First-principles data

At the r2SCAN+U level, monoclinic Gd2Mo3O12 (C2/c) shows a modulus of elasticity in shear of 33 GPa and a modulus of elasticity of 86 GPa. At the OFR2 level, cubic Pd21Pb2P6 (Fm-3m) shows a total magnetic moment per atom of 0.0 μB per atom. At the r2SCAN level, a (110)-oriented surface of tetragonal FeIr3Al4 (P4/mmm) shows an adsorption energy of intact H2O (r²SCAN) of -0.76 eV. According to r2SCAN, tetragonal zircon BiVO4 has a r2SCAN electronic dielectric constant of 5.33. According to r2SCAN+rVV10, stannite Cu2ZnSiTe4 (I-42m) has a mean atomic volume of 26 A^3/atom. According to r2SCAN+rVV10, rutile MgF2 (P42/mnm) has a theoretical density of 3.21 g/cm3, an energy above the convex hull of competing phases of -3810 meV per atom and an E_coh of 5.07 eV per atom. As measured, it has a density of 3.18 g/cm³ (Irtran 1) and a cohesive energy of 4.91 eV per atom (heats of formation). According to r2SCAN, cubic LiPd2Al (Fm-3m) has a calculated electronic band gap of 0.0 eV. At the r2SCAN, against HSE06's band edges level, N at an interstitial site (N_i) in orthorhombic SnWO4 (Pnna) shows a donor transition level below the conduction band minimum of 1.12 eV, an acceptor energy level E_A measured from the top of the valence band of 0.97 eV and a deepest defect level measured from the nearest band edge of 0.97 eV.